r2SCAN gives NbW3 [Fm-3m] a modulus of rigidity (G) of 125 GPa and a Young's modulus E of 327 GPa.

r2SCAN gives CaNd₃Te₄(10-17) surface [R-3m, no. 166] a surface energy of 0.57 J/m2.

r2SCAN predicts that the (100) surface of HgZn3 [Pm-3m] has a vacuum work function of 4.04 eV.

r2SCAN gives Cs₂AlTe₂I(116) surface [I-4m2, no. 119] a surface energy of 0.21 J/m2.

r²SCAN+rVV10 gives Ba2Sn [Pnma] an atomic volume of 43.2 Å^3/atom.

In experiments on CaS (cubic, Fm-3m), the formation enthalpy is -482 kJ/mol. vdW-DF3-opt2 predicts that B3 CaS has an enthalpy of formation of -1.97 eV atom⁻¹.

r2SCAN gives BaThInP₃ [Cmcm, no. 63] a calculated Kane energy EP of the lowest direct interband transition of 0.09 eV.

r2SCAN gives SnBrF(100) surface [P2₁/c, no. 14] a surface energy of 0.06 J/m2.

Boltzmann equation in r²SCAN, with Si's mass set to 72.6 gives ordered Ge₀.₈₇₅Si₀.₁₂₅O₂ [Immm, no. 71] (temperature: 300, mass of: Si, mass: 72.6) an average lattice thermal conductivity at 300 K (BTE, r2SCAN) with the atomic mass of one element changed of 36.22 W/(m K), a largest eigenvalue of κ_lat (r2SCAN, phonon BTE, T = 300 K, one element's mass altered) of 45.43 W/(m K), a smallest principal component of the lattice thermal conductivity tensor at 300 K from the Boltzmann transport equation with r²SCAN and a modified mass for one element of 30.97 W/(m K), a κ_lat anisotropy ratio (max/min) at 300 K from the r2SCAN phonon BTE with mass substitution on a single element of 1.47, a direction-averaged κL at 300 K without isotope scattering (r2SCAN phonon BTE, modified atomic mass for one element) of 37.75 W/(m K) and a mean relative phonon linewidth at 300 K (BTE, r2SCAN, one element's mass changed) of 0.86 %.

In experiments on Ca3AlSb3 (Pnma), the band gap is 0.65 eV. HSE06 gives Ca3AlSb3 [Pnma] a calculated band gap Eg of 0.76 eV.

r²SCAN+D4 predicts that ordered Ga₀.₇₅Al₀.₂₅Te₀.₂₅Se₀.₇₅ [P1, no. 1] has a modulus of rigidity (G) of 14 GPa and a Young's modulus E of 34 GPa.

r2SCAN predicts that Mg₃Sb₂Se₆ [C2/m, no. 12] has an enthalpy of formation of -0.85 eV atom⁻¹.

Boltzmann equation in r²SCAN predicts that RbZnAuTe₂ [Pbcm, no. 57] (temperature: 300) has a mean ratio of phonon line width to phonon frequency at 300 K (DFT-BTE, r2SCAN) of 8.50 %.

PBEsol with the coupling to phonons predicts that PdPb₂Bi₂ [P4/nmm, no. 129] has a Sommerfeld coefficient of 10.52 mJ/(mol K²).

r2SCAN gives Y₂Ni₂O₇ [Fd-3m, no. 227] (temperature: 300, grain: 50) a highest principal lattice thermal conductivity (LTC) at 300 K from an r2SCAN phonon BTE calculation of 9.97 W/(m K), an isotropic average of the lattice thermal conductivity tensor at 300 K without isotopic disorder (phonon Boltzmann equation, r2SCAN meta-GGA) of 10.01 W/(m K), a Γ_4ph/Γ_total of heat-carrying phonons at 300 K (r2SCAN, BTE) of 12.7 %, a thermal-conductivity-weighted median phonon mean free path at 300 K from r2SCAN BTE calculations of 76.4 nm, a lattice contribution to the thermal conductivity along a at 300 K (Boltzmann transport, r2SCAN functional) of 9.97 W/(m K) and a r2SCAN lattice thermal conductivity κL in the b direction at 300 K from the phonon Boltzmann equation of 9.97 W/(m K).

HSE06 predicts that RaBa11Te4O24 [I41/a] has a calculated band gap Eg of 5.10 eV.